Relaxed structures from a DFT study of the etch step (*O)3SiF + HF(g) + NH3(g) → (*O)2SiF2 + *OH + NH3(g) (HF breaking the Si-O back bond, with NH3 as the proton's relay) on amorphous SiO2 with 4.1 OH per nm²

They can include metastable forms and reference structures, such as a clean host or a free molecule. Learned potentials proposed many of the starting structures, and made any amorphous part.

A slab (F2H15NO59Si29), relaxed in r2SCAN+rVV10 with the first 34 atoms held:
106
Lattice="12.0481 0 0 -0.1842 12.0409 0 0 0 25" pbc="T T F"
H 6.495 8.504 6
H 1.397 2.37 6.221
H 5.891 4.253 6.189
H 11.44 11.547 6.235
O 0.269 11.591 6.618
O 0.771 2.226 6.933
O 8.161 3.645 7.092
H 10.633 4.226 7.212
Si 6.606 3.958 7.436
Si 6.571 8.685 7.449
Si 0.771 0.764 7.654
O 7.192 10.182 7.744
H 2.94 4.14 7.884
Si 9.444 3.98 8.027
O 5.941 2.668 8.148
O 7.549 7.546 8.092
O 5.076 8.57 8.086
O 2.237 0.405 8.21
O 6.488 5.182 8.481
O 9.145 0.083 8.704
O 11.695 0.874 8.784
O 9.067 5.368 8.81
O 3.884 10.753 8.875
O 9.703 2.679 8.951
Si 7.654 6.183 8.968
Si 7.948 10.878 9.001
Si 3.326 0.06 9.347
Si 10.2 1.178 9.301
Si 4.285 9.267 9.312
O 8.806 9.659 9.647
O 2.968 8.441 9.835
O 6.863 11.426 10.101
O 5.329 9.28 10.562
O 2.308 11.819 10.685
Si 3.021 4.296 9.327
O 3.039 5.892 9.454
O 4.468 1.163 9.66
Si 5.362 2.511 9.661
O 4.383 3.741 9.995
O 1.81 3.591 10.144
O 7.305 6.456 10.517
Si 2.858 7.018 10.565
O 6.528 2.608 10.789
O 10.35 1.112 10.901
O 1.407 6.765 11.247
Si 9.175 9.477 11.227
O 11.731 3.302 11.53
O 10.642 10.037 11.536
O 4.128 7.035 11.587
O 9.026 3.194 11.738
Si 1.295 3.318 11.658
O 9 7.963 11.735
Si 7.092 11.502 11.707
Si 10.444 2.395 11.899
Si 4.98 8.395 11.92
Si 7.605 2.443 11.986
Si 7.672 7.055 11.966
Si 1.986 0.279 12.132
O 7.962 0.868 12.059
O 8.132 10.346 12.108
O 1.957 1.922 12.219
O 0.31 11.804 12.377
O 6.408 7.937 12.525
O 1.745 4.571 12.629
Si 1.182 6.117 12.721
O 5.836 11.358 12.717
O 4.004 9.268 12.87
Si 11.373 10.624 12.854
O 8.001 5.902 13.025
O 11.725 6.091 13.312
O 2.746 11.637 13.272
O 10.712 1.876 13.382
O 0.172 9.364 13.412
O 7.06 2.794 13.473
O 1.938 7.201 13.681
O 10.317 11.304 13.903
Si 3.359 10.277 13.959
H 3.531 3.204 14.15
Si 1.118 8.455 14.368
Si 5.938 11.327 14.372
Si 10.329 0.792 14.513
H 7.977 10.388 14.467
Si 8.486 5.734 14.57
H 3.451 1.666 14.723
Si 7.386 1.923 14.825
O 9.047 4.222 14.758
O 6.212 0.805 14.903
O 8.773 1.099 14.888
Si 11.287 6.415 14.877
O 9.712 6.779 14.866
O 2.265 9.487 14.865
O 7.112 10.352 14.888
O 4.536 10.763 14.939
N 3.277 2.641 14.957
H 2.116 2.832 15.215
H 9.827 4.188 15.338
F 0.933 3.033 15.443
O 0.108 7.71 15.397
O 7.249 6.009 15.574
H 11.92 1.727 15.743
H 3.889 2.891 15.728
H 0.11 4.406 15.66
H 6.938 6.912 15.673
O 11.302 0.966 15.771
O 11.493 5.121 15.811
F 7.139 2.819 16.088

A slab (FH11O59Si29), relaxed in r2SCAN+rVV10 with the first 34 atoms held:
100
Lattice="12.0481 0 0 -0.1842 12.0409 0 0 0 25" pbc="T T F"
H 6.495 8.504 6
H 1.397 2.37 6.221
H 5.891 4.253 6.189
H 11.44 11.547 6.235
O 0.269 11.591 6.618
O 0.771 2.226 6.933
O 8.161 3.645 7.092
H 10.633 4.226 7.212
Si 6.606 3.958 7.436
Si 6.571 8.685 7.449
Si 0.771 0.764 7.654
O 7.192 10.182 7.744
H 2.94 4.14 7.884
Si 9.444 3.98 8.027
O 5.941 2.668 8.148
O 7.549 7.546 8.092
O 5.076 8.57 8.086
O 2.237 0.405 8.21
O 6.488 5.182 8.481
O 9.145 0.083 8.704
O 11.695 0.874 8.784
O 9.067 5.368 8.81
O 3.884 10.753 8.875
O 9.703 2.679 8.951
Si 7.654 6.183 8.968
Si 7.948 10.878 9.001
Si 3.326 0.06 9.347
Si 10.2 1.178 9.301
Si 4.285 9.267 9.312
O 8.806 9.659 9.647
O 2.968 8.441 9.835
O 6.863 11.426 10.101
O 5.329 9.28 10.562
O 2.308 11.819 10.685
Si 3.015 4.297 9.33
O 3.021 5.893 9.462
O 4.471 1.162 9.658
Si 5.361 2.513 9.663
O 4.382 3.744 9.989
O 1.803 3.602 10.154
O 7.302 6.461 10.515
Si 2.856 7.022 10.573
O 6.535 2.613 10.787
O 10.341 1.097 10.903
Si 9.182 9.473 11.22
O 1.411 6.792 11.276
O 11.727 3.278 11.546
O 10.66 10.014 11.499
O 4.134 7.034 11.584
Si 1.294 3.316 11.669
O 8.997 7.963 11.74
Si 7.091 11.498 11.706
O 9.036 3.175 11.765
Si 10.449 2.366 11.917
Si 4.976 8.398 11.921
Si 7.602 2.442 11.994
Si 7.664 7.061 11.961
Si 2.001 0.288 12.135
O 7.951 0.865 12.07
O 8.149 10.352 12.107
O 1.954 1.922 12.211
O 0.315 11.812 12.353
O 6.408 7.947 12.527
O 1.689 4.578 12.644
Si 1.168 6.124 12.738
O 5.84 11.335 12.716
Si 11.404 10.611 12.803
O 3.996 9.255 12.876
O 7.981 5.903 13.021
O 11.696 6.148 13.32
O 2.743 11.613 13.258
O 10.732 1.827 13.403
O 0.22 9.358 13.352
O 7.07 2.801 13.483
O 1.928 7.184 13.726
O 10.332 11.255 13.86
Si 3.369 10.285 13.961
H 7.913 10.256 14.301
Si 1.141 8.482 14.357
Si 5.943 11.315 14.372
Si 10.29 0.715 14.485
Si 8.481 5.75 14.557
O 9.123 4.268 14.732
Si 7.365 1.914 14.822
O 9.672 6.847 14.836
O 6.22 0.786 14.913
O 8.767 1.1 14.877
Si 11.25 6.537 14.853
O 2.277 9.497 14.88
O 7.143 10.357 14.87
O 4.554 10.736 14.944
H 9.849 4.217 15.367
O 0.083 7.804 15.398
O 7.268 5.97 15.596
H 6.807 6.812 15.596
O 11.237 0.746 15.794
O 11.523 5.253 15.833
F 7.213 2.811 16.097
H 11.088 1.422 16.456
H 0.117 5.365 16.536

A slab (F2H15NO59Si29), relaxed in r2SCAN+rVV10 with the first 34 atoms held:
106
Lattice="12.0481 0 0 -0.1842 12.0409 0 0 0 25" pbc="T T F"
H 6.495 8.504 6
H 1.397 2.37 6.221
H 5.891 4.253 6.189
H 11.44 11.547 6.235
O 0.269 11.591 6.618
O 0.771 2.226 6.933
O 8.161 3.645 7.092
H 10.633 4.226 7.212
Si 6.606 3.958 7.436
Si 6.571 8.685 7.449
Si 0.771 0.764 7.654
O 7.192 10.182 7.744
H 2.94 4.14 7.884
Si 9.444 3.98 8.027
O 5.941 2.668 8.148
O 7.549 7.546 8.092
O 5.076 8.57 8.086
O 2.237 0.405 8.21
O 6.488 5.182 8.481
O 9.145 0.083 8.704
O 11.695 0.874 8.784
O 9.067 5.368 8.81
O 3.884 10.753 8.875
O 9.703 2.679 8.951
Si 7.654 6.183 8.968
Si 7.948 10.878 9.001
Si 3.326 0.06 9.347
Si 10.2 1.178 9.301
Si 4.285 9.267 9.312
O 8.806 9.659 9.647
O 2.968 8.441 9.835
O 6.863 11.426 10.101
O 5.329 9.28 10.562
O 2.308 11.819 10.685
Si 3.01 4.297 9.332
O 2.991 5.892 9.468
O 4.472 1.166 9.662
Si 5.362 2.519 9.67
O 4.387 3.756 9.985
O 1.812 3.578 10.155
O 7.323 6.423 10.535
Si 2.839 7.023 10.583
O 6.519 2.625 10.829
O 10.33 1.084 10.902
Si 9.213 9.472 11.209
O 1.404 6.789 11.305
O 11.737 3.258 11.546
O 10.702 9.989 11.472
O 4.136 7.025 11.572
Si 1.306 3.305 11.674
O 9.006 7.964 11.716
Si 7.109 11.477 11.701
O 9.046 3.173 11.762
Si 10.459 2.351 11.915
Si 4.959 8.398 11.909
Si 7.617 2.44 12.009
Si 7.659 7.089 11.963
Si 2.014 0.28 12.145
O 7.927 0.858 12.09
O 8.2 10.37 12.097
O 1.964 1.913 12.222
O 0.333 11.793 12.368
O 6.41 8.003 12.486
O 1.702 4.567 12.642
O 5.859 11.269 12.705
Si 1.175 6.112 12.773
Si 11.441 10.563 12.792
O 3.963 9.248 12.85
O 7.944 6.051 13.159
O 0.268 9.316 13.319
O 2.773 11.617 13.266
O 10.707 1.815 13.402
O 11.722 6.104 13.395
O 7.193 2.775 13.556
O 1.963 7.166 13.74
O 10.35 11.192 13.839
Si 3.361 10.265 13.958
Si 5.96 11.221 14.349
Si 1.162 8.456 14.371
H 8.035 10.369 14.442
Si 10.403 0.656 14.49
Si 8.235 6.444 14.728
Si 7.456 1.765 14.81
O 9.715 7.083 14.82
O 7.163 10.242 14.838
O 6.277 0.688 14.896
O 8.846 0.965 14.91
Si 11.235 6.548 14.914
O 2.28 9.497 14.889
O 4.581 10.659 14.934
H 7.073 8.366 15.123
O 7.125 7.425 15.346
O 0.117 7.807 15.415
H 7.422 4.562 15.616
O 8.235 5.073 15.609
O 11.39 0.71 15.734
H 11.766 4.504 16.002
O 11.292 5.369 15.98
H 11.694 1.603 16.065
F 7.317 2.654 16.121
F 11.938 3.02 16.559
H 9.314 4.201 16.867
H 10.773 3.263 17.137
N 9.763 3.578 17.555
H 9.157 2.785 17.73
H 9.904 4.096 18.415

A slab (F2H15NO59Si29), relaxed in r2SCAN+rVV10 with the first 34 atoms held:
106
Lattice="12.0481 0 0 -0.1842 12.0409 0 0 0 25" pbc="T T F"
H 6.495 8.504 6
H 1.397 2.37 6.221
H 5.891 4.253 6.189
H 11.44 11.547 6.235
O 0.269 11.591 6.618
O 0.771 2.226 6.933
O 8.161 3.645 7.092
H 10.633 4.226 7.212
Si 6.606 3.958 7.436
Si 6.571 8.685 7.449
Si 0.771 0.764 7.654
O 7.192 10.182 7.744
H 2.94 4.14 7.884
Si 9.444 3.98 8.027
O 5.941 2.668 8.148
O 7.549 7.546 8.092
O 5.076 8.57 8.086
O 2.237 0.405 8.21
O 6.488 5.182 8.481
O 9.145 0.083 8.704
O 11.695 0.874 8.784
O 9.067 5.368 8.81
O 3.884 10.753 8.875
O 9.703 2.679 8.951
Si 7.654 6.183 8.968
Si 7.948 10.878 9.001
Si 3.326 0.06 9.347
Si 10.2 1.178 9.301
Si 4.285 9.267 9.312
O 8.806 9.659 9.647
O 2.968 8.441 9.835
O 6.863 11.426 10.101
O 5.329 9.28 10.562
O 2.308 11.819 10.685
Si 3.014 4.295 9.331
O 3 5.891 9.465
O 4.472 1.165 9.661
Si 5.366 2.516 9.671
O 4.389 3.752 9.986
O 1.812 3.582 10.155
O 7.306 6.429 10.527
Si 2.847 7.021 10.578
O 6.522 2.619 10.828
O 10.334 1.087 10.903
Si 9.205 9.466 11.21
O 1.409 6.786 11.297
O 11.731 3.267 11.542
O 10.694 9.98 11.488
O 4.137 7.028 11.574
Si 1.3 3.304 11.67
O 8.998 7.955 11.707
Si 7.108 11.478 11.703
O 9.042 3.171 11.776
Si 10.456 2.354 11.916
Si 4.96 8.401 11.912
Si 7.61 2.436 12.02
Si 7.65 7.082 11.958
Si 2.009 0.277 12.144
O 7.935 0.855 12.085
O 8.193 10.363 12.099
O 1.95 1.91 12.221
O 0.332 11.78 12.367
O 6.408 8.002 12.495
O 1.699 4.563 12.644
O 5.861 11.273 12.711
Si 1.183 6.111 12.763
Si 11.43 10.563 12.803
O 3.962 9.25 12.852
O 7.929 6.021 13.13
O 0.246 9.31 13.347
O 2.766 11.617 13.268
O 10.727 1.82 13.401
O 11.725 6.108 13.378
O 7.165 2.768 13.555
O 1.964 7.166 13.735
O 10.351 11.207 13.852
Si 3.364 10.27 13.96
Si 1.168 8.453 14.373
H 8.009 10.298 14.426
Si 5.965 11.221 14.357
Si 10.387 0.674 14.493
Si 8.258 6.372 14.698
O 9.691 7.173 14.709
Si 7.437 1.797 14.833
O 7.143 10.212 14.844
O 6.287 0.683 14.909
O 8.843 1.008 14.908
Si 11.189 6.601 14.855
O 2.282 9.494 14.891
O 4.576 10.67 14.937
H 7.001 8.19 15.16
O 7.111 7.258 15.393
O 0.13 7.776 15.422
O 8.447 4.989 15.522
O 11.377 0.721 15.744
H 9.398 4.89 15.723
O 11.079 5.384 15.911
H 11.601 4.568 16.07
H 11.552 1.594 16.164
F 7.292 2.635 16.165
F 11.605 3.08 16.801
H 8.703 3.382 17.279
H 10.554 3.266 17.365
N 9.493 3.507 17.914
H 9.489 4.475 18.218
H 9.358 2.909 18.721
